Crystal  System  Method  Isotropic ¹⁷O hyperfine coupling a [MHz]  Axial ¹⁷O hyperfine coupling b (A∥ = a + 2b) [MHz]  Quadrupole coupling eQVzz/h of ¹⁷O [MHz]  Field-gradient asymmetry η  Net spin on the atom (in its Voronoi cell) [electrons]  Net s spin on the atom (in its PAW sphere) [electrons]
α-quartz SiO2  F-Sn pair (F_O–Sn_Si), charge 0, spin 1/2, about C1 symmetry, nucleus: O with 2 Si at 1.62 to 1.63 Å, 2.75 Å from the atom with the most spin  HSE06 hybrid DFT  -74.5  -9.53  -5.32  0.40  0.087  0.008